Q: What does r²SCAN on HSE06 geometries give for W on Hf's site in HfO2 in Pca21 (charge +1, spin 1/2, about C1 symmetry, nucleus: Hf with 7 O at 2.03 to 2.26 Å, 3.48 Å from the atom with the most spin) (remark: hardly checked against measurements for such a metal; the electron may be partly the host's own; the isotropic part lacks core polarization)?
A: The Hf-177 isotropic HFCC is 8.83 MHz and the ¹⁷⁷Hf dipolar HFC A_dip (A∥ = A_iso + 2A_dip) is 0.36 MHz.